Computed values

Compound	Space group	Case	Functional	Remark	Surface energy σ [J/m^2]
Ba2Pt2In	C2/c	(010) surface, 12.4 Å film	BEEF-vdW	doubtful: it includes the strain energy of another functional's geometry	0.78
TiTaB3(001) slab	Cmcm	film thickness 6.1 Å	r2SCAN meta-GGA	-	3.87
Mg3Y3CuZn2(10-10) slab	P-62m	film thickness 12.8 Å	DFT (PBEsol)	-	1.31
Pd5Ag2(001) slab	C2/c	film thickness 3.6 Å	DFT (PBEsol)	-	1.75
AuAgCuIn(11-20) slab	P3m1	film thickness 7.5 Å	HSE06 hybrid DFT	doubtful: it includes the strain energy of another functional's geometry	0.59
TiPdZnAl(110) slab	F-43m	film thickness 4.4 Å	PET-OMAD-S (machine-learned potential)	-	1.56
SrTaIr	P4/nmm	(100) surface, 11.3 Å film	HSE06 hybrid DFT	doubtful: it includes the strain energy of another functional's geometry	1.47
MgMo2Si2	P4/mbm	(100) surface, 9.9 Å film	DFT (PBEsol)	-	2.65
Ni5Ga6(001) slab	Immm	film thickness 17.8 Å	DFT (PBEsol)	-	1.36
BeZnGe2As4(100) slab	I-4	film thickness 8.3 Å	HSE06 hybrid DFT	-	1.02
Zn2AlNO2(100) slab	Cmc2_1	film thickness 4.7 Å	HSE06 hybrid DFT	-	0.90
Ba2ZnAl	R3m	(11-20) surface, 6.7 Å film	r2SCAN+SOC	-	0.52
ordered Mg0.5Zn0.5O(100) slab	Pmmn	film thickness 4.5 Å	rigid-ion Morse (force field)	-	2.02
BaPtBi	P63/mmc	(11-20) surface, 4.7 Å film	PET-MAD-S 1.6 (machine-learned potential)	-	0.54
Ga6P5As(10-10) slab	P31m	film thickness 5.8 Å	PET-MAD-S 1.6+D3(BJ) (machine-learned potential)	-	0.99
Y2Rh2Zn(010) slab	C2/c	film thickness 8.0 Å	HSE06 hybrid DFT	doubtful: it includes the strain energy of another functional's geometry	1.41
TiCoGe(100) slab	Pnma	film thickness 12.3 Å	BEEF-vdW	doubtful: it includes the strain energy of another functional's geometry	2.19
AuAsO4(100) slab	I-4	film thickness 9.0 Å	r2SCAN meta-GGA	-	0.46
BaIr8P4(110) slab	I4/m	film thickness 7.3 Å	r2SCAN meta-GGA	-	1.85
MoNi4	I4/m	(101) surface, 11.9 Å film	AM05	doubtful: it includes the strain energy of another functional's geometry	3.41
AuAlS2(001) slab	C2/c	film thickness 5.8 Å	DFT (PBEsol)	-	0.33
RuRhPt2Al4(110) slab	P4mm	film thickness 4.3 Å	PET-MAD-S 1.6 (machine-learned potential)	-	1.78
Y3Pd2(100) slab	P4/mbm	film thickness 11.5 Å	HISS	doubtful: it includes the strain energy of another functional's geometry	1.19
TaMoSi	Pnma	(001) surface, 8.0 Å film	optB86b-vdW	doubtful: it includes the strain energy of another functional's geometry	2.67